{"formula": "CsKI2", "sg": "P4/mmm", "xc": "G0W0 from r²SCAN (with r²SCAN's spin-orbit coupling added)", "theoretical G0W0+SOC direct band gap [eV]": 5.93, "theoretical E_g,dir − E_g (G0W0+SOC) [eV]": 0.09}
{"formula": "CaRe2O8", "sg": "P-3", "xc": "G0W0 from r²SCAN (with r²SCAN's spin-orbit coupling added)", "theoretical G0W0+SOC direct band gap [eV]": 7.37, "theoretical E_g,dir − E_g (G0W0+SOC) [eV]": 0.03}
{"formula": "Na4CdP2", "sg": "P21/m", "xc": "G0W0 from r²SCAN (with r²SCAN's spin-orbit coupling added)", "theoretical G0W0+SOC direct band gap [eV]": 1.14, "theoretical E_g,dir − E_g (G0W0+SOC) [eV]": 0.00}
{"formula": "BSO4F", "sg": "P3, No. 143", "xc": "G0W0 from r²SCAN", "theoretical G0W0+SOC direct band gap [eV]": 11.56, "theoretical E_g,dir − E_g (G0W0+SOC) [eV]": 0.23}